- third intermediate in the aqueous cleavage of the Si-O bond of SiF3-OAl(OH)3⁻ (a cluster model of a silicate of Al) by water, 3 further explicit waters, in pure water, associative path; at this point: adduct: ωB97M-V/SMD//B3LYP-D4 Si-O Wiberg bond order (bond to the leaving group) 0.58, IAO charge on the central Si atom 2.02 e, IAO-derived partial atomic charge on the O being displaced -0.88 e
- the intermediate in the aqueous cleavage of the Si-O bond of Si(OH)3-OGe(OH)3 (a cluster model of SiGe's oxide) by OH⁻ with N(CH3)4⁺, 3 further explicit waters, etchant at 1 mol/L, its parts already together, associative path; at this point: adduct: ωB97M-V/SMD//B3LYP-D4 Si-O Wiberg bond order (bond to the leaving group) 0.51, IAO charge on the central Si atom 1.85 e, IAO-derived partial atomic charge on the O being displaced -0.96 e
- transition state 1 of H3PO4 cleaving the Si-O bond between Si(CH3)(OH)2 and OSiH3 in an organosilicate low-k dielectric cluster model, in water, 4 further explicit waters, etchant at 1 mol/L, associative path; at this point: Si-O forms: ωB97M-V/SMD//B3LYP-D4 Si-O Wiberg bond order (bond to the leaving group) 0.66, IAO charge on the central Si atom 1.80 e, IAO-derived partial atomic charge on the O being displaced -1.03 e, Si-O WBO (bond being formed) 0.20
- transition state 2 of the Si(OH)3-OSiH3 + HF2⁻ reaction in aqueous solution (Si–O scission, cluster model of SiO2), 6 further explicit waters, etchant at 1 mol/L, associative path; at this point: Si-O breaks and H transfer: ωB97M-V/SMD//B3LYP-D4 Si-O Wiberg bond order (bond to the leaving group) 0.35, IAO charge on the central Si atom 1.91 e, IAO-derived partial atomic charge on the O being displaced -0.90 e
- fifth transition state in the aqueous cleavage of the Si-O bond of SiF3-OGa(OH)2(H2O) (a cluster model of a silicate of Ga) by H3PO4, 3 further explicit waters, etchant at 1 mol/L, associative path; at this point: Si-O breaks: ωB97M-V/SMD//B3LYP-D4 Si-O Wiberg bond order (bond to the leaving group) 0.06, IAO charge on the central Si atom 2.00 e, IAO-derived partial atomic charge on the O being displaced -0.89 e
- fourth transition state in the aqueous cleavage of the Si-O bond of Si(NH2)2(OH)-OSiH3 (a cluster model of silicon oxynitride) by HF2⁻ with NH4⁺, 3 further explicit waters, etchant at 1 mol/L, its parts already together, associative path; at this point: Si-O breaks: ωB97M-V/SMD//B3LYP-D4 Si-O Wiberg bond order (bond to the leaving group) 0.09, IAO charge on the central Si atom 1.93 e, IAO-derived partial atomic charge on the O being displaced -1.06 e
- third intermediate in the aqueous cleavage of the Si-O bond of SiF3-OSn(OH)3 (a cluster model of a silicate of Sn) by water, 3 further explicit waters, in pure water, associative path; at this point: adduct: ωB97M-V/SMD//B3LYP-D4 Si-O Wiberg bond order (bond to the leaving group) 0.50, IAO charge on the central Si atom 2.03 e, IAO-derived partial atomic charge on the O being displaced -0.84 e
- second transition state in the aqueous cleavage of the Si-O bond of SiH3-OH by acid hydrolysis with H3O⁺, 3 further explicit waters, etchant at 1 mol/L, associative path; at this point: Si-O breaks and H transfer: ωB97M-V/SMD//B3LYP-D4 Si-O Wiberg bond order (bond to the leaving group) 0.16, IAO charge on the central Si atom 1.01 e, IAO-derived partial atomic charge on the O being displaced -0.74 e